Simulation summary

| Crystal | Space group | System | Method | Remark | Result |
|---|---|---|---|---|---|
| barium calcium copper silicide BaCaCu4Si4 | #65 | - | DFT-LDA | - | density of states N(E) averaged over approximately EF ± 0.2 eV 0.381 states/eV per atom |
| La2Ru2GeSi | #99 | - | optB88-vdW | - | density of states N(E) averaged over approximately EF ± 0.2 eV 0.780 states/eV per atom |
| Ca2Zn3 | P-3m1 | - | HSEsol+SOC | - | density of states N(E) averaged over approximately EF ± 0.2 eV 0.466 states/eV per atom |
| strontium sulfide SrS4 | #10 | - | TM | doubtful | density of states N(E) averaged over approximately EF ± 0.2 eV 0.450 states/eV per atom |
| Sc-Ni-Au compound ScNi4Au | #216 | uniaxial strain ∥ [111]: +3.6% | SOGGA | - | density of states N(E) averaged over approximately EF ± 0.2 eV 1.085 states/eV per atom; total energy per atom referenced to zero strain 11.89 meV atom⁻¹; tension-positive uniaxial stress 8.388 GPa |
| palladium indium antimonide Pd6InSb | #187 | - | OFR2 | - | density of states N(E) averaged over approximately EF ± 0.2 eV 0.392 states/eV per atom |
| Mn-Pd compound Mn5Pd | #123 | - | GGA-PBEsol | doubtful | density of states N(E) averaged over approximately EF ± 0.2 eV 1.323 states/eV per atom; DOS spin polarization near EF 1.59 %; arithmetic mean of the Voigt and Reuss shear moduli 100.9 GPa; aggregate Young's modulus Y (VRH) 251.3 GPa; elastic modulus C11 355.0 GPa; elastic modulus C12 17.55 GPa |
| Mo-Al compound Mo2Al3 | #12 | - | DFT-LDA | - | density of states N(E) averaged over approximately EF ± 0.2 eV 0.668 states/eV per atom |
| V-W-Ir-Cu compound VWIrCu | #47 | - | WC | - | density of states N(E) averaged over approximately EF ± 0.2 eV 0.631 states/eV per atom; avg. Fermi velocity vF 4.311 10⁵ m/s |
| Fe4Ir | I4/m | - | vdW-DF-C09 | - | density of states N(E) averaged over approximately EF ± 0.2 eV 0.850 states/eV per atom; DOS spin polarization near EF 15.53 %; maximum local spin moment 2.594 μB |
| Ti-Ta-Nb-Ir compound TiTaNbIr | #216 | -0.5% isotropic strain within the (001) plane | WC | - | density of states N(E) averaged over approximately EF ± 0.2 eV 0.739 states/eV per atom; avg. Fermi velocity vF 3.692 10⁵ m/s; total energy per atom referenced to zero strain 0.924 meV atom⁻¹; mean in-plane stress σ∥ (positive = tensile) -1.951 GPa |
| Sc2GeSe | #166 | same cell size and shape as Sc2GeS | SCAN | - | density of states N(E) averaged over approximately EF ± 0.2 eV 0.202 states/eV per atom; avg. Fermi velocity vF 5.736 10⁵ m/s |
| In-Au-Ni-Sn compound InAuNiSn | #156 | - | SCAN | - | density of states N(E) averaged over approximately EF ± 0.2 eV 0.440 states/eV per atom; avg. Fermi velocity vF 8.452 10⁵ m/s |
| Fe-Pt-Pd compound Fe2PtPd | #123 | +2.4% isotropic strain within the (001) plane | BLYP+SOC | - | density of states N(E) averaged over approximately EF ± 0.2 eV 0.817 states/eV per atom; maximum local spin moment 2.919 μB; largest absolute orbital contribution to an atom's magnetic moment 0.104 μB |
| Mg-Cd-Zn compound Mg6CdZn | #139 | - | r²SCAN | - | density of states N(E) averaged over approximately EF ± 0.2 eV 0.348 states/eV per atom |
| Al-Sc-Pd compound Al2ScPd3 | #123 | - | WC | - | density of states N(E) averaged over approximately EF ± 0.2 eV 0.477 states/eV per atom |
| Y-Ni-Ga compound YNi4Ga | #65 | same cell size and shape as YNi4Si | MS1 | - | density of states N(E) averaged over approximately EF ± 0.2 eV 0.520 states/eV per atom |
| Pd-Au-Cu compound Pd4AuCu | #123 | - | vdW-DF | - | density of states N(E) averaged over approximately EF ± 0.2 eV 1.273 states/eV per atom |
| W-Mo compound WMo | #146 | - | LAK | - | density of states N(E) averaged over approximately EF ± 0.2 eV 0.347 states/eV per atom |
| yttrium indium scandium telluride YInSc2Te2 | #99 | -0.8% isotropic strain within the (001) plane | WC | - | density of states N(E) averaged over approximately EF ± 0.2 eV 1.046 states/eV per atom |
| MoVS4 | P2/m | - | r²SCAN+D3(BJ) | - | density of states N(E) averaged over approximately EF ± 0.2 eV 0.554 states/eV per atom |
| BiSbAs2 | #160 | uniaxial strain ∥ [1-100]: -1% | HSE06+D3(BJ) | - | density of states N(E) averaged over approximately EF ± 0.2 eV 0.148 states/eV per atom; total energy per atom referenced to zero strain 0.738 meV atom⁻¹; tension-positive uniaxial stress -0.882 GPa |
| Mg-Y-Au-Hg compound MgYAu2Hg2 | #164 | same cell size and shape as MgYAu2Zn2 | r²SCAN+D3(BJ)-ATM+SOC | - | density of states N(E) averaged over approximately EF ± 0.2 eV 0.376 states/eV per atom |
| YCu2GeP | #107 | - | r²SCAN | - | density of states N(E) averaged over approximately EF ± 0.2 eV 0.426 states/eV per atom; intraband plasma frequency ωp (isotropic average) 4.613 eV; unscreened plasma energy in the basal plane 4.096 eV; free-carrier plasma energy in the c direction 5.503 eV; direction-averaged ρλ 12.47 10⁻¹⁶ Ω m²; ρλ figure of merit for basal-plane transport 17.03 10⁻¹⁶ Ω m² |